First-principles data

As2CuGa3Se2 (space group P-4m2, no. 115) by DFT (LDA) → average volume per atom 21.7 Å3/atom
Gd2La2N3O (space group Pm, no. 6) by DFT-PBEsol → density of states within about 0.2 eV of the Fermi energy 0.208 states/eV per atom, spin polarization near the Fermi level -14.77 %, maximum site-projected spin moment 6.892 Bohr magnetons
As4Ca3Ga2 (space group C2/c, no. 15) by HISS → calculated VBM–CBM gap 1.52 eV
Ca2Cl5Rb (space group Immm, no. 71), +2.4% shear deformation between [010] and [100] by DFT-PBEsol → elastic strain energy 0.361 meV atom⁻¹, σ_shear 0.184 GPa
As3PTe6 (space group Pm, no. 6) by HSE06+D3(BJ) (remark: doubtful: the cells may differ in a second way, such as a distortion that only some of them made, so their differences needn't come from the stated change) → calculated VBM–CBM gap 0.20 eV
BaInPtZn (space group R3m, no. 160) by PET-OMAD-S (machine-learned potential) → lowest zone-center optical phonon frequency (negative if imaginary) 58.21 cm⁻¹
AlCoNbNi (space group F-43m, no. 216), at a pressure of 6 GPa by optB86b-vdW → net spin moment 0.17 Bohr magnetons per atom
AsIn4PSb2 (space group Cm, no. 8) by DFT (r2SCAN) → crystal density 5.429 g/cm³, mean nearest-neighbour (NN) spacing 2.652 Å, lattice parameter along the a axis 14.70 Å, lattice parameter b 4.442 Å, lattice constant c 7.697 Å, lattice parameter β (conventional cell) 100.1 degrees
AgAlGeS3Se (space group P1, no. 1) by DFT-PBEsol → bulk modulus 39 GPa
Cd5Pt (space group Cmmm, no. 65), with the lattice vectors of PtAu5 by DFT-PBEsol → lowest zone-center optical phonon frequency (negative if imaginary) 95.76 cm⁻¹
AsHg2P2Pb2Sb (space group C2, no. 5), with the lattice vectors of Cd2Pb2AsP2Sb by DFT (r2SCAN) → mean nearest-neighbour (NN) spacing 2.634 Å, average nearest-neighbor distance at the 4-coordinate Hg site 2.653 Å
Au2Cu3Sn (space group C2/m, no. 12) by DFT (r2SCAN) → bulk modulus 113 GPa